Calculations on LaNb₂Ru₃ in P4/mmm (+0.8% biaxial strain in the (100) plane) with r2SCAN+SOC yield a density of states within about 0.2 eV of the Fermi level of 0.618 states/eV per atom, an energy relative to the unstrained cell of 2.420 meV/atom and a mean in-plane stress, positive in tension of 2.669 GPa.